Simulation summary

r2SCAN run on Ca6MoO8 (No. 225), (111) surface plane finished: surface energy = 1.28 J/m²
r2SCAN+rVV10 run on MgAgAs-type LuPtSb, (111) surface plane (remark: may be polar) finished: surface energy = 1.72 J/m²
r2SCAN+rVV10 run on Rb2KGdI6 (C2), (100) surface (remark: perhaps lowered by a distortion) finished: surface energy = 0.22 J/m²
r2SCAN run on YZrGe (No. 139), (001) surface plane finished: surface energy = 0.89 J/m²